[PET-OMat-S (machine-learned potential)] CoNiBr4 (P2/m), ultrathin sheet, 1-layer slab (remark: doubtful: it includes the strain energy of another functional's geometry): E_form = -0.48 eV per atom
[r²SCAN] ordered Al0.5In1.5GaTe2S2 (Pm): lattice parameter a = 6.874 Å, b = 4.076 Å, c-axis lattice parameter = 13.56 Å
[vdW-DF-cx] MgO (Fm-3m), (001) surface, 8.4 Å film: electron affinity (EA) = 1.27 eV; vs experiment: MgO (Fm-3m): electron affinity = 1.2 eV
[GGA-PBEsol] HfTaCrN3 (Imm2): mean density of states in a window of roughly ±0.2 eV centred on E_F = 0.405 states/eV per atom, spin polarization around the Fermi energy = -2.41 %, maximum local spin moment = 2.051 μB
[r²SCAN] SnSi5 (I-4m2), Bi_{Sn} center, substitution level 1/5 (remark: doubtful: it includes the strain energy of another functional's geometry): substitutional energy = 1.20 eV
[vdW-DF2] Sc3AlIn2N6 (C2/m): mixing energy relative to ScInN2 and ScAlN2 in the C2/m structure = 15.45 meV/atom
[GGA-PBEsol] InGaS3 (R32), Ga_{In}⁰ center, supercell of 30 atoms: mean outward displacement of first-shell atoms from the defect site = -0.098 Å, largest displacement magnitude among host-lattice atoms = 0.119 Å
[PBE0@PBE] (110)-oriented CsCl-type rubidium bromide surface (Pm-3m), t_film = 8.6 Å: calculated E_g = 5.51 eV; vs experiment: bulk RbBr (Fm-3m): band gap = 7.7 eV (single crystal)
[HSEsol] wurtzite InN (P63mc), (10-10) surface, 6.1 Å film: calculated E_g = 1.32 eV; vs experiment: bulk InN (P63mc): band gap = 0.7 eV (300 K, direct)
[GGA-PBEsol] Mg10InAs (Amm2), Cd_{Mg} center (site 6 of 7), dopant: Cd, 5%: mean density of states in a window of roughly ±0.4 eV centred on E_F = 0.391 states/eV per atom
[GGA-PBEsol] HgS (P63mc), (10-10) surface, 3.6 Å film: calculated E_g = 0.79 eV; vs experiment: bulk HgS (trigonal): band gap = 2.0 eV (approximate value)
[SCAN] (11-20)-oriented ScAlSb2 surface (R3m), t_film = 8.9 Å (remark: doubtful: the cells may differ in a second way, such as a distortion that only some of them made, so their differences needn't come from the stated change): electron affinity (EA) = 4.76 eV
[GGA-PBE] NbTi7Si8 (Pmmm), Hf_{Ti} center (site 2 of 5), substitution level 1/14: mean density of states in a window of roughly ±0.4 eV centred on E_F = 0.624 states/eV per atom
[LDA] LiAu3, (111)-oriented film, thickness: approx. 9 Å: work function Φ = 4.91 eV
[vdW-DF-C09] rock-salt ScAs (Fm-3m), neutral Cu interstitial, 32-atom cell: mean density of states in a window of roughly ±0.4 eV centred on E_F = 0.178 states/eV per atom
[GGA-PBEsol] YPtZn (I4mm): lattice parameter a = 3.513 Å, c-axis lattice parameter = 9.046 Å
[PET-OMat-S (machine-learned potential)] Nb3B2 (P4/mbm): E_form = -0.63 eV per atom
[GGA-PBE] KO3Cl (Pnma), (100) surface, 6.9 Å film: specific surface energy = 0.07 J/m^2
[LDA] AgCu5I6 (Pm), Te_{I} center (site 1 of 6), dopant: Te, 8.33%: calculated maximum gap around the Fermi energy = 1.442 eV, calculated energy separation between the highest filled and lowest empty states = 0.000 eV
[GGA-PBE] SnGeSi (P3m1), Bi_{Ge} center (next to 1 Ge and 3 Sn), substitution level 1/8: substitutional energy = 0.97 eV
[GGA-PBEsol] (11-20)-oriented GeSb2Se4 surface (R-3m), t_film = 9.6 Å: avg. NN distance r_NN = 2.543 Å, slab thickness between the outermost nuclei = 8.350 Å, minimum interatomic distance = 2.339 Å
[GGA-PBE] W2Co2BP (Pmn21), (010) surface, 11.7 Å film: mean density of states in a window of roughly ±0.2 eV centred on E_F = 0.838 states/eV per atom
[AM05] AgAl (P-6m2): mean density of states in a window of roughly ±0.2 eV centred on E_F = 0.239 states/eV per atom, average Fermi velocity = 9.854 10⁵ m/s
[r2SCAN+rVV10] L12 MnPt3 (Pm-3m), (111) surface, 6.7 Å film: mean density of states in a window of roughly ±0.2 eV centred on E_F = 0.811 states/eV per atom, spin polarization around the Fermi energy = -16.80 %, maximum local spin moment = 4.237 μB